{"formula": "second transition state in the aqueous oxidation of the Si-Ge bond of SiH2(OH)-GeH3 (a cluster model of SiGe) by H2O2", "case": "3 further explicit waters, etchant at 1 mol/L, multistep oxidation; at this point: 2 H transfers", "xc": "ωB97M-V/SMD//B3LYP-D4", "bond order (Wiberg) of the Si–Ge linkage to the departing fragment": 0.87, "q_IAO(central Si) [e]": 0.92, "IAO partial charge of the leaving germanium atom [e]": 0.11}
{"formula": "vapor-phase elimination of atomic H from C2HCl3 to give CCl2CCl", "case": "parent molecule: trichloroethylene", "xc": "B2GP-PLYP-D3(BJ)//ωB97X-D3(BJ)", "remark": "not checked against measurements", "bond dissociation energy at 0 K [eV]": 4.66}
{"formula": "a-InGaZnO4 (cooling rate 270 K/ps)", "case": "O atom (bonded to 2 In and 2 Ga; 2.62 Å from the defect) at an O vacancy holding one H (charge -1; as H on metal; the missing O was bonded to 2 In and 2 Ga; nearest metals Ga at 1.8 Å, Ga at 2.3 Å, In at 2.5 Å, Zn at 3.4 Å and In at 3.5 Å)", "xc": "LAK on r²SCAN geometries", "remark": "such values missed their lab check; a learned potential made the glass; the structure isn't a minimum in HSE06; it may ionize in a larger cell; metals trap two of the electrons, and in HSE06 such forms are almost never as stable as charge +1; includes a lasting rearrangement of the glass", "¹⁷O QCC (C_Q) [MHz]": 3.89}
{"formula": "TiO2/ZrO2 superlattice (rutile phase, (101) stacking)", "case": "1 cation layers alternating with 1, unstressed Pc phase, parent rutile axes", "xc": "GGA-PBEsol", "remark": "not checked against measurements; the cell is polar, so this may be a frozen ferroelectric's response; undoped rutile TiO2 comes out much too soft", "ionic polarisation using formal charges [μC cm⁻²]": 16.4}
{"formula": "clean Mo(110)", "case": "bis(tert-butylimido)bis(dimethylamido)molybdenum adsorbed, lateral cell area: 1.54 nm²", "xc": "r²SCAN+rVV10", "molecular adsorption energy (negative if bound) [eV]": -5.30}
{"formula": "amorphous SiO2 surface bearing 4.1 OH groups per nm²", "case": "reaction O-H* + Ru(cymene)(chd) → O-Ru(chd)(cymene·H)* (Ru(cymene)(chd) = (1,3-cyclohexadiene)(p-cymene)ruthenium) at a full inhibitor layer of bis(dimethylamino)dimethylsilane (bound by SiMe2(NMe2)2 + H* → SiC4H12N* + C2H7N; 2.1 per nm²), less one molecule per cell,, supercell area 1.45 nm², p_gas = 10 Pa", "xc": "transition-state theory on HSE06-D3(BJ)//r²SCAN+rVV10", "remark": "not checked against measurements; one patch of a glass that a learned potential made; the reference layer relaxed to a lower form; the slab has a lower form; with estimated vibrations", "log10 of the forward rate constant from the adsorbed state (s⁻¹) at 250 °C": -7.3}
{"formula": "gaseous TiFCl", "case": "name: chlorofluorotitanium", "xc": "ωB97X-D3(BJ)", "Hirshfeld partial charge on titanium [e]": 0.56, "Hirshfeld partial charge on fluorine [e]": -0.30, "Hirshfeld partial charge on chlorine [e]": -0.26, "Hirshfeld spin population on the Ti atom": 1.97, "Hirshfeld spin population on the F atom": 0.02, "Hirshfeld spin population on the Cl atom": 0.02}
{"formula": "RP-type layered perovskite Sr3Ti2O7", "case": "(001) film at -3% biaxial strain, space group Ccce, the ideal Ruddlesden-Popper cell's axes a ≤ b", "xc": "PBEsol on r²SCAN+rVV10 geometries", "remark": "not checked against measurements", "mean Born dynamical charge of oxygen in the a direction [e]": -3.14, "average Born effective charge of O along the b axis [e]": -3.14, "average dynamical effective charge of oxygen in the c direction [e]": -2.71}
{"formula": "amorphous In-Ga-Zn-O (In:Ga:Zn = 1:3:6)", "case": "O atom (of a hydroxyl; neighbours Zn at 1.98 Å (which has 5 O), Ga at 2.02 Å (5 O); H at 0.964 Å; 0.96 Å from the defect) at interstitial H (charge -1; as a hydroxyl; nearest metals Zn at 2.5 Å, Ga at 2.5 Å, In at 2.6 Å, Zn at 2.6 Å and Zn at 2.9 Å)", "xc": "r²SCAN", "remark": "such values missed their lab check; a learned potential made the glass; metals trap two of the electrons, and in HSE06 such forms are almost never as stable as charge +1; includes a lasting rearrangement of the glass; the sign means little, as η is near 1", "¹⁷O QCC (C_Q) [MHz]": -6.92, "EFG asymmetry parameter η": 0.99}
{"formula": "reaction Ni(dmap)* → Ni(CH3N(CH2)CH2CH(CH3)O)* + H* on Ni-terminated δ-Ni2Si(100) (axes b < a < c)", "case": "dmap: 1-dimethylamino-2-propoxide", "xc": "harmonic transition-state theory on RPBE//rev-vdW-DF2", "remark": "the barrier may be too low, as DFT didn't follow the whole path", "log10 of the forward rate constant in s⁻¹ at 200 °C": -0.3, "log10 of the forward rate constant in s⁻¹ at 300 °C": 2.1, "log10 of the forward rate constant in s⁻¹ at 400 °C": 3.8, "common logarithm of the rate constant of the back reaction in s⁻¹ per site, at 300 °C and unit coverages": 7.6}
{"formula": "W", "case": "N_i diffusion, path: the lowest for long-range travel", "xc": "r²SCAN", "remark": "the same calculation in PBEsol missed its lab check", "pressure derivative of the migration barrier, dE_m/dP [Å^3]": 1.5, "lowest slope of migration energy vs. tensile biaxial strain in the (110) plane among hop orientations [meV/%]": -57, "strain derivative of the migration barrier for biaxial strain in the (110) plane (tensile positive), maximum over orientations [meV/%]": 6, "minimum strain derivative of the migration barrier over orientations, uniaxial stress along [100] (tensile strain positive) [meV/%]": -43, "maximum strain derivative of the migration barrier over orientations, uniaxial stress along [100] (tensile strain positive) [meV/%]": 44}
{"formula": "excess Mg atom in non-crystalline AlN", "case": "net charge 0, mean of per-cell minimum-energy sites", "xc": "DD-PBE0 on r²SCAN geometries", "remark": "not checked against measurements; a learned potential made the glass", "solution energy referenced to the isolated Mg atom [eV]": -0.71}